Crystal & Space group & Case & Theory & Remark & Common logarithm of the vacancy content per matrix atom that puts half of the P in P–vacancy complexes at 100 °C & Common logarithm of the vacancy content per matrix atom that puts half of the P in P–vacancy complexes at 400 °C & Common logarithm of the vacancy content per matrix atom that puts half of the P in P–vacancy complexes at 800 °C \\
\hline
WSi2 & I4/mmm & P trapped at a vacancy of Si & PBEsol on rescaled r2SCAN geometries & not checked against measurements & -111.0 & -61.5 & -38.5 \\
TiSi & Pnma, #62 & phosphorus trapped by the silicon vacancy & r2SCAN+rVV10 on rescaled r2SCAN geometries & not checked against measurements & -88.1 & -49.0 & -30.9 \\